Within hybrid DFT (HSE06), CuGe4O12Y2 (No. 2) (remark: the magnetic order is undecided) is found to have a net moment of 0.1 μB/atom.
cubic perovskite O3SnSr was studied in DFT (r2SCAN), where its net moment equals 0.0 μB/atom.
Within DFT (r2SCAN), Ba2CaFO5Sb (No. 107) is found to have a net moment of 0.0 μB/atom.
the barium vanadium oxide BaV10O15 (No. 64) was studied in r2SCAN+U (remark: the magnetic order is undecided), where its net moment equals 0.0 μB/atom.
Within DFT (r2SCAN), the hafnium titanium carbide HfTi3C4 (No. 221) is found to have a net moment of 0.0 μB/atom.
SrV4O9 (P4/n) was studied in DFT (r2SCAN), where its net moment equals 0.0 μB/atom.
Within hybrid DFT (HSE06), As4Be2GeSn (No. 82) is found to have a net moment of 0.0 μB/atom.
Within DFT (r2SCAN), the barium aluminum carbide BaAl2C2 (No. 164) is found to have a net moment of 0.0 μB/atom.
the silver iron fluoride AgFeF5 (No. 15) was studied in r2SCANh, where its net moment equals 0.0 μB/atom.
the iron nickel arsenide FeNiAs (No. 6) was studied in DFT (r2SCAN), where its net moment equals 0.0 μB/atom.
Within DFT (r2SCAN), BaF4OTi (No. 57) is found to have a net moment of 0.0 μB/atom.
Within hybrid DFT (HSE06), Ag2HgS3SeSi (No. 8) is found to have a net moment of 0.0 μB/atom.